DFT results

- C2Fe2Sm (#139): DFT (PBEsol) bulk modulus 143 GPa
- Ta5Ti2W (#115): DFT (PBEsol) lowest optical phonon at the zone centre (negative if imaginary) 61.05 cm⁻¹
- tungsten(IV) oxide (WO2) (#61): r2SCAN meta-GGA density 10.75 g/cm³, mean distance to the nearest neighbour 2.000 Å, lattice constant a 4.718 Å, lattice constant b 9.915 Å, lattice constant c 5.699 Å, mean distance from the W site to its 6 nearest neighbours 2.030 Å [observed: WO2 (δ, P21/c): density = 10.82 g/cm³ (theoretical (X-ray) density)]
- BaIn2O4 (#11), +0.8% isotropic strain within the (100) plane: DFT (PBEsol) mean electron effective mass 0.32 electron masses
- Al2PbS4 (#97): rSCAN calculated smallest direct gap 2.781 eV
- Fe5Mn (#38): DFT (PBEsol) net magnetic moment 0.02 μB per atom
- In2Al2B3N7 (Imm2): vdW-DF-C09 hole mass (harmonic mean over directions) 0.720 m_e
- AuLaSe (#129): HSE06 hybrid DFT calculated smallest direct gap 1.867 eV
- SrCuGe (P63/mmc): DFT (PBEsol) formation energy -0.42 eV per atom
- CuLa3Se7Si (#173): N12 mean electron effective mass 1.21 electron masses
- Ca2H2O3 (#164): rev-vdW-DF2 formation energy -2.32 eV per atom
- Ag3Pt2 (#139): OFR2 density of states within about 0.2 eV of the Fermi level 0.460 states/eV per atom